| Crystal | Space group | System | Functional | Calculated smallest direct gap [eV] |
|---|---|---|---|---|
| Y4P2Te3 | P-43m | - | hybrid DFT (HSE06) | 0.711 |
| InGa5S6 | Cm | on the lattice of InGa5Se6 | HSE06@PBE | 1.606 |